At the r²SCAN level, an O atom (bonded to 1 In and 2 Zn; 3.59 Å from the defect) at an O vacancy holding two H (charge 0; as two H on metals; the missing O was bonded to 3 Ga; nearest metals Ga at 1.6 Å, Ga at 2.1 Å, Ga at 2.8 Å, Ga at 2.9 Å and Zn at 3.3 Å) in amorphous InGaZnO4 (cooled at 3 K/ps) (remark: not checked against measurements; a learned potential made the glass; includes a lasting rearrangement of the glass; with the core hole its sign may differ) shows a ΔEB(O 1s, initial state) with respect to the pristine-film O average of -1.03 eV and an O 1s BE shift (initial state only, same atom, defective minus pristine) of -0.11 eV.